At the PBE0 level, a chlorine substitutional on oxygen paired with a missing aluminum atom in corundum (Al$_2$O$_3$) (remark: Cl_O–v_Al(+3) can rearrange into a lower defect; Cl_O–v_Al(+2) can rearrange into a lower defect; Cl_O–v_Al can rearrange into a lower defect) shows a (3+/2+) level relative to the valence band maximum of 0.82 eV.